First-principles data

Within DFT-r2SCAN, hexagonal Mn₃GeN₂ in P6₃/mmc, No. 194 is found to have a net magnetization of 1.84 μ_B/atom.
trigonal Ba₃FeTa₂O₉ in P3̄m1, No. 164 ((0001) plane strained biaxially by +1.5%) was studied in DFT-PBEsol, where its cell volume per atom equals 13.7 Å3/atom.
Within SevenNet-0 (machine-learned potential), orthorhombic K₃Na₆SbAs₂O₁₂ in I222, No. 23 is found to have a bulk modulus K of 36 GPa.
Within DFT-PBEsol, trigonal GaAl₂Sb₃ in P3m1, No. 156 is found to have a cell volume per atom of 28.9 Å3/atom.
Within PBEsol+DMFT, tetragonal SrNi₂Si₂ in I4/mmm, No. 139 is found to have a largest paramagnetic-state d-shell local moment at long times of 0.057 μ_B, an instantaneous d-shell moment (maximum over sites) of 0.971 μ_B and a quasiparticle mass enhancement of 1.152.
hexagonal ScGa₂ in P6/mmm, No. 191 was studied in MACE-MPA-0 (machine-learned potential), where its formation energy from the elements equals -0.56 eV atom⁻¹.
cubic Zr₃AlC in Pm3̄m, No. 221 was studied in PET-OMat-S (machine-learned potential) (remark: without LO-TO splitting), where its highest Γ-point phonon frequency equals 594 cm⁻¹.
orthorhombic LaSc₃As₄ in Cmmm, No. 65 was studied in PET-OMat-S (machine-learned potential), where its cell volume per atom equals 23.0 Å3/atom.
orthorhombic Ba₃Ag₃Cd₂InGe₆ in F222, No. 22 was studied in PBEsol+D3(BJ), where its near-Fermi-level density of states (DOS, window half-width ≈ 0.4 eV) equals 0.279 states/eV per atom.
tetragonal BaAu₂F₁₂ in P4̄m2, No. 115 was studied in PET-MAD-S 1.6+D3(BJ) (machine-learned potential), where its c44 equals 4.47 GPa and its Poisson's ratio (Hill) equals 0.376.
Within rSCAN, MgZnO2 in R-3m (remark: doubtful: it includes the strain energy of another functional's geometry) is found to have an energy relative to the Pna21 phase of -7.36 meV/atom.
cubic Cu₇Cd in Fm3̄m, No. 225 was studied in DFT (LDA), where its near-Fermi-level density of states (DOS, window half-width ≈ 0.2 eV) equals 0.314 states/eV per atom.
Within HSE06+D3, ZrSn2PtSe8 in P2/m is found to have a cell parameter a of 6.314 Å, a unit-cell parameter b of 7.458 Å, a unit cell dimension c of 6.567 Å, a theoretical density of 6.205 g/cm^3, a mean nearest-neighbour distance of 2.586 Å and a conventional-cell β of 90.65 °.
Within PET-OMat-S (machine-learned potential), Sc2Ti2MoAl3 in I-4m2 is found to have a c44 of 63.55 GPa, a Poisson's ratio (Hill) of 0.323, an aggregate compressional wave velocity VP of 6.086 km/s, a polycrystalline shear wave velocity of 3.110 km/s and a ΘD (elastic) of 399.5 K.
Within r2SCAN+D3(BJ), orthorhombic C₁₄H₈ClNO₂ in P2₁2₁2₁, No. 19 (P = 1.5 GPa) (remark: without LO-TO splitting) is found to have a highest Γ-point phonon frequency of 3241 cm⁻¹.
orthorhombic NbCo₅ in Cmmm, No. 65 (opposite spins on successive (100) layers) was studied in MS-PBEl, where its net magnetization equals 0.00 μ_B/atom.